Simulation summary

- LiBaAuBiAs [P4/nmm, No. 129]: r²SCAN volume 26 Å³ per atom